## YSbSe3 in P21/m
r²SCAN+rVV10 shifted to the HSE06 gap results
refractive index at 589 nm for light polarized nearly perpendicular to the ab plane: 3.20
refractive index at 589 nm for light polarized at 7° to a: 3.45
n (E ∥ b, λ = 589 nm): 3.86

## Sc4HfSb5 in Immm
r²SCAN+rVV10 results
heat of formation: -1.02 eV/atom

## SrZnF4 in P21/c, no. 14
HSE06 hybrid DFT results
calculated band gap E_g: 6.96 eV

## Sr2InO3Br in P4/nmm
r²SCAN+rVV10 shifted to the HSE06 gap results
optical absorption edge at 1 μm⁻¹ (direct transitions only): 4.40 eV
calculated onset–gap separation (E_onset − E_gap): 0.78 eV
optical absorption edge at 10 μm⁻¹ (direct transitions only): 5.06 eV
α at 589 nm (direct transitions only): 0.00 per μm
theoretical maximum power conversion efficiency of a 0.5 μm thick solar cell from direct absorption: 0.0 %

## ordered Ba0.75Ca0.25Te in P2/c, no. 13
r²SCAN+rVV10 shifted to the HSE06 gap results
calculated onset–gap separation (E_onset − E_gap): 0.43 eV
optical absorption edge at 10 μm⁻¹ (direct transitions only): 2.92 eV
α at 589 nm (direct transitions only): 0.00 per μm
theoretical maximum power conversion efficiency of a 0.5 μm thick solar cell from direct absorption: 7.8 %

## Ag3Au6Al in P21/m, no. 11
r2SCAN meta-GGA results
density of states at the Fermi energy: 0.28 per eV per atom

## Gd2Tl in P63/mmc, no. 194
r2SCAN meta-GGA results
λ at the reflectance dip: 430 nm
reflectance at the dip minimum: 40 %

## Au3InGa2 in P21/m, no. 11
r2SCAN meta-GGA results
V_zz(In): 6.88 ×10²¹ V/m²
η of the EFG at In: 0.59
size of the In NMR quadrupolar coupling C_Q: 128 MHz
In NQR frequency ν_NQR (highest line): 20.8 MHz

## Li2ZrBr6 in P-31m, no. 162
r²SCAN+rVV10 results
heat of formation: -1.67 eV/atom

## Zr2SbSe6 in C2/m
r²SCAN+rVV10 results
ε′(633 nm): 5.2
Im(ε) at 633 nm: 7.2

## C8H7KO2S in P21/c, no. 14
r²SCAN+rVV10 shifted to the HSE06 gap results
zero-frequency electronic refractive index: 1.78
electronic part of the relative permittivity (ε_el): 3.17
refractive index at 589 nm: 1.83
long-wavelength birefringence: 0.134
Δn(589 nm): 0.150
V_d: 22

## RuIrCuSi in F-43m, no. 216
r2SCAN meta-GGA results
second-order elastic constant C11: 413 GPa
second-order elastic constant C12: 209 GPa
second-order elastic constant C44: 126 GPa

## Ni2PdSn in Fm-3m, no. 225
r2SCAN meta-GGA results
ε″ (interband, 3 eV): 9.6
ε″ (interband, 5 eV): 7.1

## VPd7 in I4/mmm, no. 139
r2SCAN meta-GGA results
shortest Pd–Pd bond length: 2.70 angstrom
V–Pd nearest-neighbor distance: 2.70 angstrom

## C2H11N2O4P in P21/c, no. 14
r²SCAN+rVV10 results
average QTAIM charge of C: 0.32 e
average QTAIM charge of H: 0.37 e
average QTAIM charge of P: 3.86 e
average QTAIM charge of O: -1.53 e
average QTAIM charge of N: -1.21 e

## Ca5ScIn6 in Immm, no. 71
r2SCAN meta-GGA results
intensity reflection coefficient at 450 nm: 60 %
intensity reflection coefficient at 550 nm: 61 %
intensity reflection coefficient at 633 nm: 61 %
intensity reflection coefficient at 650 nm: 62 %